{"formula": "AgCu2AsTe4", "sg": "#121", "xc": "PET-OMat-S (machine-learned potential)", "volume [Å³/atom]": 28.8}
{"formula": "CsRbCdZnF6", "sg": "#216", "xc": "HSE06 hybrid DFT", "volume [Å³/atom]": 16.2}